r²SCAN gives AlNi$_2$Hf$_2$ (#65) a mean Bader charge (Hf) of 1.42 e, a mean Bader charge (Ni) of -1.65 e and a mean Bader charge (Al) of 0.46 e.

r²SCAN gives La4NiIr3 (Pmm2) a mean Bader charge (La) of 1.36 e, a mean Bader charge (Ni) of -0.87 e and a mean Bader charge (Ir) of -1.53 e.

r²SCAN predicts that PtY$_2$Si$_2$ (#12) has a mean Bader charge (Y) of 1.64 e, a mean Bader charge (Pt) of -1.80 e and a mean Bader charge (Si) of -0.74 e.

r2SCAN+rVV10 predicts that Cd$_3$SrCl$_8$ (#166) has a mean Bader charge (Sr) of 1.62 e, a mean Bader charge (Cd) of 1.22 e and a mean Bader charge (Cl) of -0.66 e.

r²SCAN predicts that In$_2$AgMg$_3$ (#123) has a mean Bader charge (Mg) of 1.50 e, a mean Bader charge (Ag) of -1.79 e and a mean Bader charge (In) of -1.36 e.

r²SCAN gives AlAu$_5$Sc$_4$ (#123) a mean Bader charge (Sc) of 1.66 e, a mean Bader charge (Au) of -1.61 e and a mean Bader charge (Al) of 1.44 e.

r²SCAN predicts that Pd$_3$Te$_2$ (#63) has a mean Bader charge (Pd) of -0.10 e and a mean Bader charge (Te) of 0.16 e.

r²SCAN predicts that YbCaNBr (#160) has a mean Bader charge (Ca) of 1.42 e, a mean Bader charge (Yb) of 1.46 e, a mean Bader charge (N) of -2.01 e and a mean Bader charge (Br) of -0.86 e.

r²SCAN gives SrLa2Ir9 (R-3m) a mean Bader charge (Sr) of 1.39 e, a mean Bader charge (La) of 1.55 e and a mean Bader charge (Ir) of -0.50 e.

r²SCAN gives Ti6Co5Pt (Immm) a mean Bader charge (Ti) of 1.35 e, a mean Bader charge (Co) of -1.19 e and a mean Bader charge (Pt) of -2.16 e.

r2SCAN+rVV10 predicts that SnCa$_4$Se$_5$ (#12) has a mean Bader charge (Ca) of 1.50 e, a mean Bader charge (Sn) of 0.97 e and a mean Bader charge (Se) of -1.39 e.

r2SCAN+U predicts that Sn$_2$NpGaBr$_8$ (#10) has a mean Bader charge (Ga) of 0.70 e, a mean Bader charge (Np) of 2.00 e, a mean Bader charge (Sn) of 1.23 e and a mean Bader charge (Br) of -0.64 e.